{"formula": "AgHg2InSe4", "sg": "Cm", "xc": "r2SCAN+rVV10", "average volume per atom [Å^3/atom]": 28.1}
{"formula": "Ge2TcSi21O48", "sg": "#1", "xc": "r²SCAN", "remark": "the magnetic order is undecided", "magnetic moment [Bohr magnetons per atom]": 0.01}
{"formula": "HgZn3Se4", "sg": "P-43m", "case": "(110) surface", "xc": "DFT-LDA", "specific surface energy [J/m²]": 0.44}
{"formula": "Sc6As5Se", "sg": "#12", "xc": "r2SCAN+rVV10", "calculated density [g/cc]": 4.94, "E_coh per atom [eV/atom]": 5.30, "N(EF) [per eV per atom]": 0.184}
{"formula": "intermetallic Zr2Fe7", "sg": "#12", "xc": "r²SCAN", "ΔEf [eV/atom]": -0.11}
{"formula": "Ag2HgSnSe4", "sg": "Pmn21", "xc": "GGA-PBEsol", "theoretical band gap Eg [eV]": 0.00}
{"formula": "silver mercury oxide (Ag2HgO2)", "sg": "#96", "xc": "r²SCAN", "remark": "no self-trapped carrier was found", "self-trapped hole (STH) binding energy [eV]": 0.00}
{"formula": "Hf5ZrN6", "sg": "C2/m", "case": "dilute Ba solute", "xc": "r²SCAN", "ΔH_sol(Ba on Zr site) [eV]": 2.86, "enthalpy of solution of Ba substituting for Zr at the solubility limit [eV]": 3.57, "Ba_Zr defect relaxation volume ΔV_rel [Å^3]": 13.9}
{"formula": "CoIn16Si15O48", "sg": "#149", "xc": "HSE", "ΔEf [eV/atom]": -2.17}
{"formula": "copper aluminum tin selenide (CuAlSnSe4)", "sg": "#82", "xc": "r²SCAN", "rigidity modulus [GPa]": 23, "modulus of elasticity in tension [GPa]": 59}
{"formula": "Sr24Hf5SnO36", "sg": "P-3", "xc": "r²SCAN", "magnetic moment [Bohr magnetons per atom]": 0.00}
{"formula": "InAsSe3", "sg": "#36", "case": "Fe at an interstitial site (Fe_i)", "xc": "r2SCAN+rVV10, against HSE06's band edges", "donor energy level below the bottom of the conduction band [eV]": 0.30, "acceptor level above the VBM [eV]": 0.92, "deepest defect energy level (above the VBM or below the CBM, whichever is closer) [eV]": 0.58}
{"formula": "Ac6IrO12", "sg": "R-3", "case": "temperature: 300", "xc": "r²SCAN", "remark": "without scattering by spins", "max. principal κL (300 K, BTE, r2SCAN) [W m⁻¹ K⁻¹]": 3.75, "Tr(κL)/3 of the isotopically pure material at 300 K (BTE, r2SCAN functional) [W m⁻¹ K⁻¹]": 3.39, "lattice contribution to the thermal conductivity along a at 300 K (Boltzmann transport, r2SCAN functional) [W m⁻¹ K⁻¹]": 3.21, "b-axis κl at T = 300 K obtained by solving the BTE with the r²SCAN functional [W m⁻¹ K⁻¹]": 3.21, "phonon thermal conductivity along the c axis at 300 K from r2SCAN Boltzmann transport calculations [W m⁻¹ K⁻¹]": 3.75}
{"formula": "Ba2GeP2", "sg": "#14", "xc": "r²SCAN", "magnetic moment [Bohr magnetons per atom]": 0.00}
{"formula": "intermetallic Nb2Fe3Al", "sg": "#194", "case": "(0001) facet", "xc": "r²SCAN", "E_vac − EF [eV]": 4.13}
{"formula": "sodium yttrium selenide (NaYSe2)", "sg": "#166", "xc": "PBEsol, at the ground state's structure", "estimated energy of the trivalent cerium 5d state below the bottom of the conduction band [eV]": 0.20}
{"formula": "yttrium hafnium copper germanide (Y2HfCu4Ge4)", "sg": "#71", "xc": "r²SCAN", "calculated density [g/cc]": 8.13, "energy relative to the most stable decomposition products [meV atom⁻¹]": 34, "E_coh per atom [eV/atom]": 4.74, "N(EF) [per eV per atom]": 0.25}
{"formula": "lithium neptunium antimonide (LiNpSb2)", "sg": "#129", "xc": "r2SCAN+rVV10", "degree of elongation of the equilibrium particle shape": 1, "ECS flatness": 1.03, "area-averaged γ of the equilibrium crystal shape (ECS) [J/m²]": 0.94, "formation energy at a particle size of 5 nm [eV/atom]": -0.591, "sphericity of the equilibrium crystal shape": 0.93, "A({001})/A_total from the Wulff construction [%]": 7}
{"formula": "Al4SiC4", "sg": "#185", "xc": "the study of doping limits (r2SCAN, against HSE06's band edges)", "E_pin(p-type) − E_VBM [eV]": 1.24}
{"formula": "copper mercury gallium selenide (CuHg2GaSe4)", "sg": "#121", "xc": "HSEsol", "ΔEf [eV/atom]": -0.46}
{"formula": "MgHg2Se3", "sg": "Imm2", "case": "neutral Hg vacancy", "xc": "r2SCAN+rVV10", "change in total cell magnetization due to one vacancy [μ_B]": 0.00}
{"formula": "beta-Ta", "sg": "#136", "case": "dilute Ni impurity", "xc": "GGA-PBEsol", "ΔH_sol(Ni on Ta site) [eV]": -0.44, "enthalpy of solution of Ni substituting for Ta at the solubility limit [eV]": 0.33, "Ni_Ta defect relaxation volume ΔV_rel [Å^3]": -8.6}
{"formula": "strontium gallium ruthenium oxide (Sr2GaRuO6)", "sg": "#12", "xc": "r²SCAN", "average volume per atom [Å^3/atom]": 11.9}
{"formula": "gadolinium tungsten oxide (Gd2W4O15)", "sg": "#14", "case": "(010) facet", "xc": "r2SCAN+U", "E_ads(H2O) on a metal or metalloid ion [eV]": -1.40, "E_ads(NH3) on a metal or metalloid ion [eV]": -1.40, "adsorption energy difference (H2O minus NH3) at a metal or metalloid cation site [eV]": 0.00}
{"formula": "PbGe2I6", "sg": "R-3", "xc": "HSE", "theoretical band gap Eg [eV]": 2.68}
{"formula": "bismuth scandium sulfide (Bi3ScS6)", "sg": "#148", "case": "Ta-for-Bi substitution (Ta_Bi)", "xc": "the study of a defect in HSE06 (with r2SCAN+rVV10's lattice and size correction)", "donor level below the CBM (HSE06) [eV]": 0.30, "deepest defect level from the nearest band edge (HSE06) [eV]": 0.76}
{"formula": "Ti3Si2", "sg": "P4/mbm", "case": "(211) surface", "xc": "RPBE", "adsorption energy of intact N2 (RPBE) [eV]": -1.59}
{"formula": "nickel indium silicide (Ni7InSi16)", "sg": "#225", "xc": "r²SCAN", "magnetic moment [Bohr magnetons per atom]": 0.00}
{"formula": "magnesium beryllium tin arsenide (MgBeSn2As4)", "sg": "#82", "xc": "r²SCAN", "average volume per atom [Å^3/atom]": 24.8}
{"formula": "Ag2HgGeS4", "sg": "#121", "xc": "DD-r2SCANH with spin-orbit coupling", "DD-r²SCANH Eg(min. direct) − Eg(fundamental) [eV]": 0.00}
{"formula": "lutetium tantalum oxide (LuTa3O9)", "sg": "#11", "xc": "py-sc-fermi, on r2SCAN's energies with HSE06's band edges", "remark": "or more", "Fermi energy EF above the valence band maximum at 700 K [eV]": 2.28}
{"formula": "O3-NaTiO2", "sg": "R-3m", "xc": "r²SCAN", "degree of elongation of the equilibrium particle shape": 1, "ECS flatness": 1.09, "area-averaged γ of the equilibrium crystal shape (ECS) [J/m²]": 0.83, "formation energy at a particle size of 5 nm [eV/atom]": -2.624, "sphericity of the equilibrium crystal shape": 0.84}